Simulation summary

Q: What does r2SCAN, against HSE06's band edges give for rhodium on the scandium site in O₆RhSc₃ in R3̄, No. 148?
A: The donor depth below E_c is 2.86 eV, the acceptor charge transition level referenced to the VBM is 2.49 eV and the ionisation energy of the defect's deepest level with respect to the closer band edge is 1.37 eV.

Q: What does r2SCAN+rVV10 give for InNi₂O₆Sb in R3, No. 146?
A: The net spin moment is 0.00 μB/atom.

Q: What does GGA-PBEsol give for PtSbSn in P2/m, No. 10?
A: The formation enthalpy is -0.45 eV per atom.

Q: What does r²SCAN give for Ir₂W in Cmcm, No. 63?
A: The elastic shear modulus is 206 GPa and the Young's modulus of elasticity is 522 GPa.

Task: estimate the G0W0 with spin-orbit coupling result for Bi₂O₄Pd in P4/ncc, No. 130.
Answer: computed energy band gap 1.20 eV

Task: estimate the r²SCAN result for F₁₀Mg₃Tl₄ in I4/mmm, No. 139.
Answer: mass density 7.17 g/cm^3, energy above the convex hull of competing phases 0 meV atom⁻¹ and crystal binding energy relative to isolated atoms 4.24 eV per atom

Task: estimate the the study of a defect (r2SCAN, along one configuration coordinate) result for Rb on Cd's site in MgCdSi2As4 in I-4.
Answer: defect luminescence FWHM at 300 K 0.28 eV and defect Huang-Rhys factor S 9.6

Task: estimate the r2SCAN+rVV10 result for AsCuGa₂Se₂ in I4̄m2, No. 119.
Answer: elongation ratio of the Wulff shape 1, ECS flatness 1.42, area fraction of the dominant facet family in the Wulff shape 50 %, weighted surface energy of the Wulff shape 0.63 J/m2, E_f of a 5 nm nanoparticle -0.393 eV per atom and sphericity of the Wulff shape 0.899

Q: What does r²SCAN give for Ni₂Sc₃ in P4/mbm, No. 127?
A: The net spin moment is 0.00 μB/atom.

Task: estimate the r²SCAN result for MnAl3 in I4/mmm.
Answer: mass density 3.94 g/cm^3, energy above the convex hull of competing phases 2 meV atom⁻¹, crystal binding energy relative to isolated atoms 3.73 eV per atom and density of states at the Fermi energy 0.39 per eV per atom
Experiment gives MnAl3 (phase not stated) a density of 3.896 g/cm³ (X-ray).

Task: estimate the r²SCAN result for a (001)-oriented surface of CoNdSi₂ in Cmcm, No. 63 (ISPIN = 1).
Answer: surface energy 1.51 J/m2

Task: estimate the HSE result for Mg₂O₃Zn in P3̄m1, No. 164.
Answer: computed minimum direct band gap 5.14 eV

Q: What does RPBE give for In₃Ir₂Zr₃ in P6̄2m, No. 189?
A: The RPBE ΔE_ads(*O) is -1.97 eV, the RPBE ΔE_ads(*N) is -1.03 eV and the ΔE_N* − ΔE_O* (RPBE) is 0.943 eV.

Q: What does r²SCAN give for a dilute Pb impurity in ordered Sn₀.₂₅Ge₀.₇₅ in P4̄m2, No. 115?
A: The E_sol(Pb) is 0.43 eV, the ΔH_sol(Pb) at saturation is 0.43 eV and the volume change per Pb solute atom is 16.3 Å3.

Q: What does r²SCAN give for NTa₂Ti in P4/nmm, No. 129?
A: The average volume per atom is 14.1 Å^3/atom.

Q: What does r²SCAN give for a (112)-oriented surface of CuGeHf in I4/mmm, No. 139?
A: The E_vac − E_F is 4.55 eV.